Calculated properties

BEEF-vdW on rev-vdW-DF2 geometries run on clean tungsten (110) surface, ordered monolayer of the phosphonic acid C11H26NO3P (R-PO(OH)2 → RPO3H* + ½ H2, R = 11-aminoundecyl), 3.54 molecules per nm², 1 per cell (remark: this kind of calculation missed its lab check; such changes were mostly too negative) finished: coating-induced work function change = -2.57 eV
rev-vdW-DF2//r²SCAN+rVV10 run on non-crystalline SiO2 bearing 4.1 surface OH groups per nm², reaction O-H* + O-Sn(OMe)3* → (O)2Sn(OMe)2* + MeOH (later ligand exchange; following O-H* + Sn(OMe)4 → O-Sn(OMe)3* + MeOH; the grafted Sn is bonded to one O and one OH of the surface), 1.45 nm² cell (remark: r2SCAN+rVV10 missed its lab check on barriers; one patch of a glass that a learned potential made) finished: activation energy = 0.51 eV, backward activation energy from the adsorbed product complex = 0.53 eV, overall ΔE‡ including the desorption step (greatest rise from any state to any that follows it) = 0.77 eV
r²SCAN+rVV10 run on a shorted capacitor of monoclinic (P21/c) Hf0.5Zr0.5O2 (001) between RuAl(110) electrodes, 8 cation planes thick, ordered alloy, clamped to the polar phase's lattice, twofold axis a along the polar phase's long axis, CsCl-type RuAl strained to fit the film, abrupt single-domain model (remark: not checked against measurements) finished: total energy of the capacitor minus that of its polar-film counterpart = -21 meV per formula unit, interface and electrostatic-field part of the energy difference from the polar capacitor = 0.12 J m-2
HSE run on cubic yttrium sesquioxide, Ge-vacancy pair (Ge(Y)–V(O)), charge -2, spin 1/2, on the Y site with 6 O at a mean 2.28 Å, about C1 symmetry, nucleus: O with 4 Y at 2.19 to 2.32 Å, 3.43 Å from the atom with the most spin finished: ¹⁷O principal hyperfine coupling constant (smallest in magnitude) = -7.52 MHz, oxygen-17 hyperfine interaction tensor eigenvalue with the middle absolute value = -7.72 MHz, ¹⁷O principal hyperfine coupling constant (largest in magnitude) = -14.9 MHz, core-polarisation term of the isotropic ¹⁷O HFCC = 1.67 MHz
r²SCAN ΔSCF on HSE06 geometries run on amorphous HfO2 on amorphous InGaZnO4, O atom (bonded to 1 Ga at 1.79 Å, 1 Zn at 1.95 Å and 1 In at 2.23 Å; 2.7 Å from the defect's centre; 5.0 Å into the amorphous InGaZnO4 from the interface) at an O vacancy (charge +2; 6.3 Å into the amorphous InGaZnO4 from the interface) in a stack (remark: atoms' shifts narrowly missed their lab check; one small model of the interface; includes a wider rearrangement of the stack; atoms move off their sites) finished: O 1s binding energy shift with respect to the same atom without the defect = 0.18 eV
a mean-field microkinetic model on rev-vdW-DF2 (worse than guessing on published processes) run on thermal ALD of TiN on N/Ti-terminated TiN(100) from TiCpCl3, then (CH3)2NNH2, doses: 10 Pa for 2 s then 100 Pa for 10 s, with 5 s purges (remark: this model missed its lab check; the model lacks some of a nitride's states, so a lack of growth may be false; the model has no sink for the precursor's carbon, so any that stays limits growth; no growth of TiN; that may be false, as this functional puts deposition too far uphill) finished: net growth per cycle (GPC) of N at 400 °C = 0.13 atoms/nm², net growth per cycle (GPC) of Ti at 400 °C = 0.13 atoms/nm²
B3LYP-D4/C-PCM with no outer waters run on aqueous [Ga(C8H4O4)(H2O)4]⁺ ion, octahedral, singlet, ligand bound by 2 carboxyl O; ligand, in any protonation state: phthalate finished: length of the O–H bond to the most positive H atom = 0.974 Å, zero-point energy = 548.9 kJ mol⁻¹, gallium coordination number (CN) = 6
PBEsol on r²SCAN geometries run on iridium(IV) oxide (space group P42/mnm, tetragonal), Ag-for-Ir substitution (remark: not checked against measurements) finished: defect formation energy of dissolved Ag, chemical potentials fixed by bulk Ag and bulk Ir = 2.69 eV
RPBE run on Ge diffusing along a symmetric Σ5 (310)[001] tilt boundary in BCC molybdenum (remark: the same calculation in r2SCAN missed its lab check) finished: diffusion activation energy along [001], including any defect formation = 2.14 eV, diffusion activation energy along [1-30], including any defect formation = 2.14 eV, activation energy difference relative to bulk diffusion, along the easiest direction = -1.62 eV, Q_gb,min − Q_bulk + E_seg = -2.18 eV
r²SCAN on HSE06 geometries run on monoclinic hafnium(IV) oxide, Ag in an interstitial position, charge +2, spin 1/2, about Ci symmetry finished: sum of Ag atomic spin populations = 0.38 electrons, sum of Hf atomic spin populations = -0.02 electrons, sum of O atomic spin populations = 0.64 electrons
rev-vdW-DF2//r²SCAN+rVV10 run on surface-fluorinated rutile-type SnO2(110) with an areal F density of 9.3 nm⁻², reaction Sn(OCH3)3* + F* + Si(CH3)3(OCH3)(g) → Sn(OCH3)4* + SiF(CH3)3(g) at a top Sn atom (originally bonded to 5 O and 1 F), 1.29 nm² cell (remark: not checked against measurements; a state may be metastable; sensitive to the slab's thickness) finished: ligand uptake energy (negative = exothermic) = -0.34 eV
r²SCAN+rVV10 run on ZrO2 in the antipolar Pbca structure with a cation-site Ti doping level of 12.5%, clamped to the polar phase's (111) plane at +2% biaxial strain, in its own lowest orientation, one quasi-random Zr28Ti4O64 cell finished: V per cation = 33.81 Å³, σ_∥ (mean in-plane stress, tensile positive) = 8.2 GPa
HSE run on wurtzite gallium mononitride (space group P63mc, hexagonal), Fe-Be pair (Fe(Ga)–Be(i)), charge +2, spin 5/2, about Cs symmetry, nucleus: N with 3 Ga at 1.94 to 1.96 Å and 1 Fe at 1.96 Å, 1.96 Å from the atom with the most spin finished: integrated p spin density inside the atomic PAW sphere = 0.111 electrons
r²SCAN-D4/SMD//B3LYP-D4 run on the aqueous cleavage of the Ge-Si bond of Ge(SiH3)(OH)2-SiH3 (a cluster model of SiGe) by two HF, 3 further explicit waters, etchant at 1 mol/L, its parts already together, direct path with no adduct (remark: this method missed its lab check) finished: Gibbs free energy of the reactant complex relative to the separated reactants at 25 °C = 10.0 kJ mol⁻¹
LAK on r²SCAN geometries run on amorphous indium gallium zinc oxide with an atomic ratio of In:Ga:Zn = 2:1:1, O atom (neighbours Ga at 1.88 Å (which has 5 O), In at 2.14 Å (6 O), In at 2.33 Å (6 O), In at 2.44 Å (4 O); 3.51 Å from the defect) at an O vacancy with one H 2.4 Å away (charge 0; as H on metal; the missing O was bonded to 1 In and 2 Ga; the metals nearest to the vacant site are In at 1.8 Å, In at 2.4 Å, Ga at 2.6 Å, Zn at 3.0 Å and Ga at 3.5 Å) (remark: a learned potential made the glass; this form is never the stable one in HSE06) finished: s-orbital spin population in the atom's PAW sphere = 0.004 electrons, p component of the local spin magnetization in the PAW sphere = 0.034 electrons
ωB97M-V/SMD//B3LYP-D4 with no outer waters run on aqueous [Au(NO3)2(H2O)2]⁺ ion, square planar, singlet, ligand bound by 2 O; ligand, in any protonation state: nitrate finished: orbital energy of the HOMO = -11.366 eV, LUMO level (possibly a diffuse orbital) = -2.603 eV, ΔG_solv (implicit solvent) = -409.5 kJ mol⁻¹, dipole moment in the center-of-mass frame = 17.42 D